DFT-r2SCAN gives Ta2MoNi in P4/mmm a DOS near EF (about ±0.2 eV) of 0.866 states/eV per atom and a ⟨vF⟩ of 3.410 10⁵ m/s.

DFT-PBEsol predicts that Ge in P43212 (+1.5% biaxial strain in the (001) plane) has a lowest zone-center optical phonon frequency (negative if imaginary) of 50.56 cm⁻¹.